Calculated properties

According to EAM (force field), Co5Ag6Cu [P3m1] has an atomic volume of 14.4 Å3/atom.

According to MACE-MPA-0+D3(BJ) (machine-learned potential), Hf<sub>2</sub>PbBaO<sub>6</sub> [P4/mmm] (under an applied pressure of 2.5 GPa) has an atomic volume of 14.2 Å3/atom.

At the DFT (LDA) level, AlNb<sub>4</sub>N<sub>5</sub> [R-3m] shows a calculated density of 7.810 g/cm3, an average nearest-neighbor distance of 2.126 angstrom, an a-axis length of 2.993 angstrom, a unit cell dimension c of 38.53 angstrom and an average of the 6 shortest interatomic distances from the Al site of 2.053 angstrom.

At the DFT-PBEsol level, CuKN<sub>2</sub>Ti [#115] (ε<sub>biax</sub> = +0.5% in the (001) plane) shows a m<sub>h</sub>* (harmonic average over directions) of 1.452 m_e, a strain energy of 0.370 meV/atom and a mean in-plane stress (negative in compression) of 1.322 GPa.

According to GW (G₀W₀@PBE), CdI2-type SnSe<sub>2</sub> (under uniaxial strain of +3% in the [1-100] direction, other dimensions fixed) has a calculated minimum direct band gap of 1.007 eV. When unstrained SnSe2 (CdI2 type, P-3m1) is measured, the smallest direct gap is 1.97 eV (single crystal, 77 K, allowed direct transitions, optical absorption edge).

According to PET-MAD-S 1.6 (machine-learned potential), Na<sub>6</sub>CS [P-6m2] has an atomic volume of 21.0 Å3/atom.

According to DFT-PBE, FeNaF<sub>3</sub> [Cmcm] (moments aligned ferromagnetically) has an E<sub>form</sub> of -2.23 eV per atom.

At the DFT-r2SCAN level, AlInSc<sub>4</sub>N<sub>6</sub> [C2/m] (under uniaxial strain of +2% in the [001] direction, other dimensions fixed) shows a strain energy of 5.904 meV/atom and a uniaxial normal stress (compression negative) of 8.368 GPa.

At the DFT-r2SCAN level, Cs2ZnBr4 [Pnma] (+1.5% uniaxial strain along [010], other dimensions held) shows an average nearest-neighbor distance of 2.781 angstrom, a shortest Zn–neighbor distance in the first coordination shell of 2.408 angstrom and a longest Zn–neighbour distance in the first coordination sphere of 2.415 angstrom.

At the DFT-r2SCAN level, Pd<sub>2</sub>BaP<sub>2</sub> [P4/mmm] (under an applied pressure of 2 GPa) shows an electronic density of states near the Fermi level (within about 0.2 eV) of 0.235 states/eV per atom.

At the DFT-PBE level, Co<sub>2</sub>Y<sub>5</sub>Sb [I4/mcm] shows an a-axis length of 7.615 angstrom and a unit cell dimension c of 13.42 angstrom.

According to WC, MoW<sub>4</sub>N<sub>5</sub> [Cm] (uniaxial strain ε = +2% along [100]) has an electronic density of states near the Fermi level (within about 0.2 eV) of 0.554 states/eV per atom.

According to DFT-PBEsol, double perovskite ReSr<sub>2</sub>LiO<sub>6</sub> [Fm-3m] (under uniaxial strain of +3% in the [111] direction, other dimensions fixed) (remark: doubtful) has a m<sub>h</sub>* (harmonic average over directions) of 1.538 m_e.

At the DFT-PBEsol level, Cd<sub>2</sub>STe [P3m1] (uniaxial strain ε = -0.5% along [11-20]) shows a strain energy of 0.049 meV/atom and a uniaxial normal stress (compression negative) of -0.154 GPa.

According to DFT (LDA), Ti<sub>2</sub>La<sub>3</sub>N<sub>3</sub>O<sub>4</sub> [I-4m2] has an E<sub>form</sub> of -2.85 eV per atom.

According to AM05, Ba2ZrPbO6 [P4/mmm] (-1.2% biaxial strain in the (001) plane) has a m<sub>h</sub>* (harmonic average over directions) of 1.415 m_e.

At the MACE-MPA-0+D3(BJ) (machine-learned potential) level, Al2B3N4P [Imm2] shows a K<sub>0</sub> of 214 GPa.

At the TPSS level, cubic Mg<sub>2</sub>Ge (remark: doubtful: the gap is so narrow that the bands may be crossed or inverted) shows a calculated minimum direct band gap of 1.133 eV. Experiment gives Mg2Ge (Fm-3m) a smallest direct gap of 1.64 eV.

According to PBE+U, Co<sub>3</sub>AsO<sub>7</sub> [R3m] has an a-axis length of 8.058 angstrom and a unit cell dimension c of 6.990 angstrom.

At the MACE-MPA-0 (machine-learned potential) level, AlMoPt2 [Pmm2] shows a min. optical phonon freq. at Γ (imag. as negative) of 56.38 cm⁻¹.

According to r2SCAN+rVV10, CdZnSn2O6 [R3] (R3 order with 54% unlike pairs) has an electron band mass of 0.21 m_e.

According to DFT-PBEsol, Zn2SSe [P-4m2] has a configurational energy (R3m ordering taken as zero) of -2.639 meV/atom.

At the PET-MAD-S 1.6 (machine-learned potential) level, Ga<sub>3</sub>AuLa [I-4m2] shows an atomic volume of 20.2 Å3/atom.

At the rSCAN level, Pd<sub>2</sub>IrTiSi<sub>4</sub> [Pm] shows a calculated band gap of 0.00 eV.

According to PET-MAD-S 1.6+D3(BJ) (machine-learned potential), Bi2S3 [R-3m] (-0.75% biaxial strain in the (0001) plane) has a min. optical phonon freq. at Γ (imag. as negative) of 41.45 cm⁻¹.

According to vdW-DF-C09, B2 AlIr [Pm-3m] (remark: doubtful) has an electronic density of states near the Fermi level (within about 0.2 eV) of 0.283 states/eV per atom.

According to DFT (LDA), MoSSe [P-3m1] (+1.5% uniaxial strain along [0001]) has an atomic volume of 18.3 Å3/atom.

According to DFT-PBEsol, InBSb<sub>2</sub> [R3m] (remark: doubtful) has a Fermi-surface average of v<sub>F</sub> of 4.688 10⁵ m/s.

At the DFT-PBEsol level, W<sub>8</sub>SiCN<sub>6</sub> [Fmm2] (uniaxial strain ε = -1% along [100]) shows a longest C–neighbour distance in the first coordination sphere of 2.387 angstrom and an average transverse strain of 0.325 %.

According to Stillinger-Weber (force field), ZnHgSe<sub>2</sub> [P3m1] (remark: without LO-TO splitting) has a maximum zone-center phonon frequency (no LO-TO splitting) of 317 cm⁻¹.

According to rev-vdW-DF2, CrPtTe4 [P2/m] has an electronic density of states near the Fermi level (within about 0.2 eV) of 0.386 states/eV per atom, a near-E<sub>F</sub> spin polarization of 18.88 % and a largest on-site spin moment of 2.813 μB.

At the DFT (LDA) level, Cu<sub>2</sub>O<sub>3</sub> [Pn-3m] shows a calculated density of 6.047 g/cm3, an average nearest-neighbor distance of 1.984 angstrom, an a-axis length of 4.581 angstrom and an average of the 6 shortest interatomic distances from the Cu site of 1.984 angstrom.